DFT results

Crystal, Symmetry, System, Theory, Result
In4B2N4AsP, Cm, -, PET-OMat-S (machine-learned potential), lowest optical phonon frequency at Γ (imaginary shown as negative) 76.65 1/cm
Sr₂AuO₂I, R3̄m, on the lattice of Ba2AuO2I, MACE-MPA-0 (machine-learned potential), B0 20 GPa
CaIrCoSi₂, F222, F222 order, MACE-MPA-0 (machine-learned potential), B0 114 GPa
LuNiGa₅, P4/mmm, -, SevenNet-0 (machine-learned potential), volume per atom 17.3 A^3/atom